Computed values

Q: What does r2SCAN + transition-state theory with a kT/h prefactor give for V_O near the nitrided SiO$_{2}$/polar-face 4H-SiC interface (2.1 Å into the amorphous SiO2 from interface 1, the Si face, (0001), of 4H-SiC against nitrided SiO2, total charge 0, reaction: Si-Si + HF → Si-F + H-Si) (remark: one path at one site in one model; an end point may not be fully relaxed; not checked against measurements)?
A: The log10(k$_{f}$/s⁻¹) with zero-point energy correction at 125 °C is 4.4, the log10(k$_{f}$/s⁻¹) with zero-point energy correction at 400 °C is 8.1, the log10 k_−1 (k_−1 in s⁻¹, reverse step, ZPE-corrected) at 125 °C is -27.6 and the log10 k_−1 (k_−1 in s⁻¹, reverse step, ZPE-corrected) at 400 °C is -10.8.

Task: estimate the HISS + transition-state theory with a kT/h prefactor result for a Si dangling bond (backed by two Si and one O) near the interface of HfSiO4 on Si(001) (0.7 Å into the Si from interface 1, the upper (001) face of Si against HfSiO4, total charge 0, reaction: Si-H + HF → Si-F + H2) (remark: one path at one site in one model; not checked against measurements).
Answer: log10(k$_{f}$/s⁻¹) with zero-point energy correction at 125 °C 6.3, log10(k$_{f}$/s⁻¹) with zero-point energy correction at 400 °C 9.2, log10 k_−1 (k_−1 in s⁻¹, reverse step, ZPE-corrected) at 125 °C -8.2 and log10 k_−1 (k_−1 in s⁻¹, reverse step, ZPE-corrected) at 400 °C 0.7